Computed values

Compound & Space group & Theory & Remark & Formation energy per atom [eV atom⁻¹] \\
\hline
TaMoIn$_{6}$ & P4/mmm, No. 123 & PBE+rVV10L & doubtful: it includes the strain energy of another functional's geometry & 0.27 \\
CdPd$_{6}$Au & P4/mmm, No. 123 & SevenNet-0 (machine-learned potential) & - & -0.14 \\
LuBa2Cu3O7 & Pmmm & MACE-MPA-0 (machine-learned potential) & - & -1.96 \\
Ti$_{2}$NbGe$_{6}$ & C222, No. 21 & DFT-PBE & - & -0.40 \\